Crystal, Space group, Case, Functional, Remark, Mean outward shift of the defect site's first shell of neighbours [Å], Largest shift of a host atom [Å]
TiNb2Ru4Al, R-3m, "neutral Ti-on-Nb antisite, 32-atom cell", r2SCAN, -, -0.011, 0.024
CuPtSb, F-43m, "neutral Cu vacancy, 24-atom cell", r2SCAN, -, 0.032, 0.032
Fe3GeTe2, P63/mmc, "neutral Te vacancy defect, 36 atoms/cell", r2SCAN+D3(BJ), -, 0.081, 0.181
BaMg6Ga4, P-6m2, "neutral Mg vacancy defect (11-fold site), 33 atoms/cell", r2SCAN, -, -0.047, 0.096
Sr3HfAl2O9, P-3m1, "neutral O vacancy defect (next to 1 Al and 1 Hf), 45 atoms/cell", r2SCAN, -, 0.185, 0.213
Zn3InFeO6, R3m, "neutral O vacancy (site 4 of 6), 33-atom cell", PBEsol, not the ground state, -0.183, 0.201
FeNbF6, Fm-3m, "neutral F vacancy defect, 32 atoms/cell", r2SCAN, -, -0.632, 0.765
GeSi7, P1, "neutral Ge on the Si site (site 5 of 14), 32 atoms/cell", PBEsol, -, 0.037, 0.040
SrNb6Sn6, P6/mmm, "neutral Nb vacancy defect, 26 atoms/cell", r2SCAN, -, -0.020, 0.118
Ir3Cu, C2/m, "neutral Cu vacancy defect, 36 atoms/cell", r2SCAN, -, -0.030, 0.049
GaAl5N4P2, P3m1, "neutral N vacancy defect (site 1 of 4), 36 atoms/cell", r2SCAN, -, 0.056, 0.164
In7PAs4Sb2, R3m, "neutral Sb vacancy defect (site 1 of 2), 42 atoms/cell", r2SCAN, -, -0.401, 0.651